Crystal  Space group  System  Method  Remark  Result
SmPtSi  No. 109  (103) slab  r2SCAN meta-GGA  -  surface energy 1.51 J/m²
ordered Mg0.5Zn0.5S  No. 115  -  Kwant, on bands from HSE06 with spin-orbit coupling  or more  tunnelling resistance at zero bias 5 log₁₀ of Ω cm²